DFT results

Calculations on tetragonal La2CoNi3As4 in P-4m2, No. 115 with r²SCAN yield a centre of gravity of the occupied Ni 3d states with respect to the Fermi energy of -2.17 eV, an As 4s orbital occupancy per atom of 1.6, a centre of gravity of the occupied As 4s states with respect to the Fermi energy of -11.66 eV, an As 4p orbital occupancy per atom of 3.7 and a centre of gravity of the occupied As 4p states with respect to the Fermi energy of -4.07 eV. With r²SCAN, we obtain for orthorhombic LiYbSb in Pnma, No. 62 a centre of gravity of the occupied Sb 5p states with respect to the Fermi energy of -3.00 eV.